Computed values

Formula, Case, Functional, Remark, "Infrared intensity (per cell, field normal to the surface) [km/mol]"
OH-terminated α-cristobalite SiO2(101) with 4.9 single Si-OH groups per nm², "band of the C-O stretch of O bonded to C and Hf (mixed with the Hf-O stretch of O bonded to C and Hf; one mode per cell) at the reacting site after the step O-HfCl3* + tBuOH → O-HfCl2(OtBu)* + HCl (earlier: HfCl4 binds at O-H and loses Cl as HCl), in-plane cell area of 1.6 nm²", PBEsol, not checked against measurements; the product may have lower forms, 84